DFT results

We ran rev-vdW-DF2 on Mo(cyclo[CCHCHCHCH]) adsorbed on Mo/N-terminated β-Mo2N(001) and found that its net adsorbate charge (Bader partitioning of the electron density) is -0.27 e, its ΔWF on adsorption, 1.08 nm² per adsorbate is -0.15 eV and its highest harmonic vibrational frequency of the adsorbate is 3141 1/cm.
When the H interstitial in diniobium nitride in No. 162 (a further low-energy site, H surrounded by 6 Nb and 2 N, offset 2.17 Å from the closest undisplaced Nb position) is calculated with r2SCAN+rVV10 on rescaled r2SCAN geometries (remark: not checked against measurements), the E − E_ref (no ZPE, ref. = most stable site in r2SCAN, with H adjacent to 6 Nb + 2 N) is 0.03 eV.
We ran HSE06 on r2SCAN geometries on a Ga atom (bonded to 4 O; 2.35 Å from the defect) at interstitial H (charge -1; as H on metal; nearest metals In at 1.8 Å, Ga at 2.4 Å, Zn at 2.6 Å, Zn at 2.7 Å and Ga at 3.3 Å) in amorphous multicomponent oxide with In, Ga and Zn cations in a mole ratio of 1:1:4 (remark: such values missed their lab check; a learned potential made the glass; usually not the lowest form at this charge) and found that its NQCC C_Q for Ga-71 is -26.5 MHz.
When BH2OC(CF3)(CHC(CF3)(O))(ads) → BHOC(CF3)(CHC(CF3)(O))(ads) + H(ads) on Ir(111) is calculated with rev-vdW-DF2 (remark: not checked against measurements; a bond is so stretched that an adsorbate may be little more than its pieces), the energy of reaction with all species adsorbed separately is -0.47 eV.
When SiCl2I2* -> SiClI2* + Cl* on PtSi(011) with Si termination, in the b < a < c setting is calculated with rev-vdW-DF2 (remark: this method missed its lab check; further bonds break past the saddle), the E_a,app (from the gas-phase reactant) is -0.30 eV.
We ran rev-vdW-DF2 on the dissociation of adsorbed Ta(CH3)3(NH3)Cl2 to adsorbed Ta(CH3)3Cl2 and NH3 on N-terminated ε-TaN(10-11) (remark: this method missed its lab check; the barrier may be far too high, as the path may not begin at the reactant's lowest pose) and found that its intrinsic activation energy of the surface step, from the adsorbed reactant is 1.00 eV.
We ran r2SCAN+rVV10 on a parallel bilayer of GaS on H-MoTe2 midway between AbA BccB and AbA CaaC stacking (anion positions in capital letters, lowest plane first, strained to remove the lattice mismatch) (remark: not checked against measurements) and found that its energy relative to AbA BccB stacking is 18.76 meV per unit cell, its vertical separation between the closest atomic planes of neighboring layers is 3.529 Å and its out-of-plane potential difference (top minus bottom, in vacuum) is 32.6 mV.
We ran CCSD(T)//PBE0-D3(BJ) on the gas-phase reaction NiCl2 + NH3 → NiCl(NH2) + HCl (remark: not checked against measurements; the saddle lies below the separated products; the program warned about an electronic state; a large T1 diagnostic; the barrier from the reactants' complex may be much higher) and found that its one-step enthalpic barrier at 298 K, measured from the isolated reactants is 51.5 kJ/mol.